{"formula": "monoclinic K3CdB5O10", "sg": "P2_1/c, #14", "xc": "r²SCAN", "net magnetic moment μ [μB per atom]": 0.00}